Simulation summary

Q: What does hybrid DFT (HSE06) give for CoPd5 (space group Amm2) (remark: doubtful: it includes the strain energy of another functional's geometry)?
A: The formation energy is -0.19 eV per atom.

Q: What does LAK give for La4PTe2O (space group P2/m) (remark: doubtful: it includes the strain energy of another functional's geometry)?
A: The formation energy is -1.98 eV per atom.